Formula & Symmetry & Case & Theory & Remark & Result \\
\hline
rutile germanium oxide & - & $\mathrm{Ir_{Ge}}$ defect, charge 0, spin 1/2, about D2h symmetry, nucleus: O with 2 Ge at 1.88 Å and 1 Ir at 1.94 Å, 1.94 Å from the atom with the most spin, mean of 2 alike & r2SCAN on HSE06 geometries & - & C$_{Q}$(¹⁷O) 6.66 MHz; spin density integrated over the atom's Voronoi cell 0.093 electrons \\
monoclinic HfO2 & P21/c & Nb on Hf's site next to interstitial F, charge -1, spin 1/2, about C1 symmetry, nucleus: O with 2 Hf at 2.04 to 2.05 Å and 1 Nb at 2.09 Å, 2.09 Å from the atom with the most spin & r2SCAN on HSE06 geometries & the sign means little, as η is near 1 & C$_{Q}$(¹⁷O) 1.28 MHz \\
A-lanthanum(III) oxide & - & $\mathrm{Mn_{La}}$ defect, charge +2, spin 1, about C3v symmetry, nucleus: O with 6 La at 2.46 to 2.86 Å, 5.83 Å from the atom with the most spin, mean of 3 alike & r2SCAN on HSE06 geometries & - & C$_{Q}$(¹⁷O) 0.66 MHz; spin density integrated over the atom's Voronoi cell 0.003 electrons \\
α-Al2O3 & R-3c & Sc on Al's site, charge +1, spin 1/2, about C1 symmetry, nucleus: O with 3 Al at 1.85 to 1.95 Å and 1 Sc at 2.04 Å, 2.49 Å from the atom with the most spin & r2SCAN on HSE06 geometries & - & C$_{Q}$(¹⁷O) 1.66 MHz; spin density integrated over the atom's Voronoi cell 0.063 electrons \\